Computed values

crystal, symmetry, system, method, result
Nb2IrTe4, C2/m, -, r²SCAN, mass density 9.02 g cm⁻³; atomization energy per atom 4.53 eV per atom; total density of states (TDOS) at E_F 0.392 per eV per atom
Bi6NiLa12Se5, C2/m, (132) surface, RPBE, ΔE_N (RPBE) -1.74 eV
Fe2TcTl, I4/mmm, -, r²SCAN, mass density 11.05 g cm⁻³; signed distance to the hull of all other phases (positive above) 212 meV atom⁻¹; atomization energy per atom 4.21 eV per atom; total density of states (TDOS) at E_F 0.60 per eV per atom
Zn4Zr3Li, Im-3m, -, r²SCAN, mass density 6.29 g cm⁻³; signed distance to the hull of all other phases (positive above) 73 meV atom⁻¹; atomization energy per atom 3.30 eV per atom; total density of states (TDOS) at E_F 0.89 per eV per atom
Y2Zn6Th2O6S7, P-4m2, -, r²SCAN, net magnetic moment μ 0.00 Bohr magnetons per atom
MoBi6O9Cl6, C2/m, -, r2SCAN+D4, theoretical energy gap 1.41 eV
Cd2Ca3O5, C2/m, -, r2SCAN+rVV10, heat of formation -2.51 eV per atom
SnMg25Se27, I4mm, -, HSE, theoretical energy gap 1.20 eV